Calculated properties

crystal & symmetry & theory & remark & result \\
\hline
CaLaPtAu & Amm2 & r2SCAN & - & volume per atom 25.2 Å³ per atom \\
chromium titanium telluride CrTi$_3$Te$_8$ & No. 166 & r2SCAN+rVV10 & metallic, and in good metals electrons carry most of the heat & Pugh's ductility index (B/G) 2.22; longitudinal wave speed c$_L$ 2.78 km s⁻¹; transverse elastic wave velocity v$_t$ 1.48 km s⁻¹; mean acoustic wave velocity 1.65 km s⁻¹; Debye characteristic temperature 162 K; κ$_{min}$ 0.35 W/m-K \\
NbVCP & No. 186 & r2SCAN & - & unscreened plasma frequency 4.29 eV; Fermi-surface rms average of v$_F$ 4.69 ×10⁵ m/s; resistivity–mean free path product (ρλ) 13.0 ×10⁻¹⁶ Ω m²; plasma frequency along the direction where it is lowest 4.14 eV; largest intraband plasma frequency 4.57 eV; ρλ product along the best axis 12.2 ×10⁻¹⁶ Ω m² \\
V-Ir-Ga compound V$_6$IrGa & No. 38 & r2SCAN & - & electronic DOS at the Fermi energy 0.37 per eV per atom \\
calcium yttrium sulfide CaY$_6$S$_8$ & No. 225 & r2SCAN & - & V$_{zz}$ at the Ca nucleus 0.00 ×10²¹ V/m²; V$_{zz}$ at the Y nucleus 0.87 ×10²¹ V/m²; η of the EFG at Y 0.16 \\
Ni9Rh2Cu & P4/mmm & r2SCAN & - & electronic DOS at the Fermi energy 0.94 per eV per atom \\
CeSc(BO$_3$)$_2$ & No. 148 & r2SCAN+U & - & NN B–O separation 1.38 Å; NN Sc–O separation 2.11 Å; NN Ce–O separation 2.44 Å \\
zinc indium telluride & No. 111 & r2SCAN+rVV10 shifted to the HSE06 gap & - & refractive index for 589 nm light polarised normal to the c axis 3.39; refractive index n$_c$ at 589 nm 3.58 \\
C$_{10}$H$_{14}$CoN$_4$O$_8$ & No. 2 & r2SCAN+rVV10 & - & mean net atomic charge of Co from Bader analysis 1.42 e; mean net atomic charge of C from Bader analysis 0.81 e; mean net atomic charge of O from Bader analysis -1.26 e; mean net atomic charge of N from Bader analysis -1.33 e; mean net atomic charge of H from Bader analysis 0.42 e \\
Ba2Mg5Zn4 & C2/m & r2SCAN & - & distance between nearest zinc atoms 2.43 Å; NN Mg–Zn separation 2.69 Å; NN Ba–Zn separation 3.44 Å \\
BaSrV4N8 & P-31m & r2SCAN shifted to the HSE06 gap & - & RI (long-wavelength limit) 2.84; ε$_∞$ 8.07; 589 nm refractive index 3.28; birefringence in the long-wavelength limit 0.029; birefringence at a wavelength of 589 nm 0.019; photon energy hν at the 1 per micron onset of direct absorption 2.37 eV \\
Hg$_3$O(AsO$_4$) & No. 14 & r2SCAN & - & electron effective mass along b 0.62 mₑ; effective mass of electrons at an angle of 14° to [101] 1.0 mₑ; effective mass of electrons at an angle of 12° to [10−1] 1.2 mₑ \\